F₆Fr₃Lu (I4/m, tetragonal); HSE06; calculated direct band gap: 7.32 eV; calculated energy gap including spin-orbit interaction: 6.93 eV; calculated smallest same-k valence-to-conduction gap with SOC: 7.00 eV
Co₂IrNi₃ (C2/m, monoclinic); r²SCAN + SOC; MAE per unit volume: 5.28 MJ/m³; magnetocrystalline energy: 0.45 meV per magnetic atom; μ₀H_K: 11 T; κ (magnetic hardness): 2.22; theoretical limit of the magnetic energy product (BH)_max: 268 kJ/m³; spin magnetisation: 1.16 T